Calculated properties

Compound  Symmetry  System  Method  Result
body-centered cubic tantalum  -  uniaxially strained by +2% along [001]  r²SCAN  resistivity times mean free path, ρλ (in the basal plane) 4.279 10⁻¹⁶ Ω m²; resistivity times mean free path, ρλ (along c) 4.546 10⁻¹⁶ Ω m²; energy relative to the unstrained cell 2.274 meV/atom; uniaxial stress, positive in tension 2.437 GPa
MgScTi  P3m1  in the unit cell of MgScZr  GGA-PBEsol  resistivity times mean free path, ρλ (in the basal plane) 17.49 10⁻¹⁶ Ω m²; resistivity times mean free path, ρλ (along c) 35.56 10⁻¹⁶ Ω m²
WRuNi₂  P4/mmm  -  r²SCAN  resistivity times mean free path, ρλ (in the basal plane) 10.81 10⁻¹⁶ Ω m²; resistivity times mean free path, ρλ (along c) 12.75 10⁻¹⁶ Ω m²
ZrVMo  P3m1  in the unit cell of ZrNbMo  GGA-PBEsol  resistivity times mean free path, ρλ (in the basal plane) 10.19 10⁻¹⁶ Ω m²; resistivity times mean free path, ρλ (along c) 6.276 10⁻¹⁶ Ω m²
ZnScSe₂  P4/mmm  -  r²SCAN  resistivity times mean free path, ρλ (in the basal plane) 12.86 10⁻¹⁶ Ω m²; resistivity times mean free path, ρλ (along c) 18.47 10⁻¹⁶ Ω m²
BaSrPd₂P₂  P3̄m1  -  GGA-PBEsol  resistivity times mean free path, ρλ (in the basal plane) 11.56 10⁻¹⁶ Ω m²; Poisson's ratio (Hill average) 0.321; longitudinal speed of sound in a polycrystal 4.458 km/s; transverse speed of sound in a polycrystal 2.288 km/s; elastic Debye temperature 270.4 K
LaRhGe  P4/nmm  -  GGA-PBEsol  resistivity times mean free path, ρλ (in the basal plane) 24.80 10⁻¹⁶ Ω m²; resistivity times mean free path, ρλ (along c) 28.01 10⁻¹⁶ Ω m²; Poisson's ratio (Hill average) 0.288; longitudinal speed of sound in a polycrystal 3.844 km/s; transverse speed of sound in a polycrystal 2.098 km/s; elastic Debye temperature 251.9 K
YZnGa₃  I4mm  -  GGA-PBEsol  resistivity times mean free path, ρλ (in the basal plane) 20.62 10⁻¹⁶ Ω m²; resistivity times mean free path, ρλ (along c) 47.33 10⁻¹⁶ Ω m²; Poisson's ratio (Hill average) 0.437